Computed values

Q: What does r2SCAN+rVV10 give for a surface Ti atom (bonded to 9 Ti, and to N of the adsorbate; level with the adsorbate-free surface's top heavy atom; one of 2 alike) beside the adsorbed product of the step NH3 → NH2* + H* (NH3 dissociates at a bond to H) on bare (0001)-oriented titanium surface (coverage = 0.84/nm2) (remark: the product may have lower forms)?
A: The Ti-Ti bond length (min) is 2.78 Å, the longest Ti–Ti bond length is 3.00 Å and the Ti(surface)-N(adsorbate) bond distance is 2.24 Å.